{"compound": "orthorhombic Ga6P3As2Sb", "space_group": "Pmm2", "system": "neutral Sb on the P site (site 2 of 3), calculated in a cell of 24 atoms", "method": "HSE06", "calculated largest eigenvalue gap in the neighborhood of the Fermi level [eV]": 1.465, "calculated HOMO-LUMO energy gap ΔE_HL [eV]": 1.465}
{"compound": "hexagonal GaMnMoC", "space_group": "P6_3mc", "system": "N incorporated on the C sublattice, 1 of 8 replaced", "method": "MACE-MPA-0 (machine-learned potential)", "energy of substitution [eV]": -0.47}
{"compound": "orthorhombic Zn3Sr", "space_group": "Pmmn", "system": "Mg incorporated on the Zn sublattice (site 1 of 2), x_Mg = 4.17%", "method": "PBEsol", "DOS near E_F (about ±0.4 eV) [states/eV per atom]": 0.500}
{"compound": "Ga2Al3", "space_group": "R-3m", "system": "Pb substituting for Al (next to 6 Al and 6 Ga), 1 in 21", "method": "r2SCAN+SOC", "remark": "doubtful: it includes the strain energy of another functional's geometry", "energy of substitution [eV]": 1.26}
{"compound": "orthorhombic IrMgP", "space_group": "Pnma", "system": "neutral vacancy on the P sublattice, 24-atom supercell, referenced to the pure elements", "method": "PBEsol", "formation energy [eV]": 1.23}
{"compound": "Ga2Te2BrI", "space_group": "Cm", "method": "vdW-DF2", "calculated largest eigenvalue gap in the neighborhood of the Fermi level [eV]": 0.851, "calculated HOMO-LUMO energy gap ΔE_HL [eV]": 0.851}
{"compound": "CuAlF6", "space_group": "R-3", "method": "SevenNet-l3i5 (machine-learned potential)", "elastic stiffness constant C44 [GPa]": 57.65, "Poisson's ratio (Hill)": 0.101, "longitudinal sound velocity v_l (polycrystalline) [km s⁻¹]": 5.056, "transverse sound velocity v_t of the polycrystalline aggregate [km s⁻¹]": 3.369, "elastic-constant Debye temperature T_D [K]": 485.9}
{"compound": "tetragonal CuPd2V (1 1 0)", "space_group": "P4/mmm", "system": "7.7 Å thin film", "method": "HSE06", "DOS near E_F (about ±0.2 eV) [states/eV per atom]": 0.474}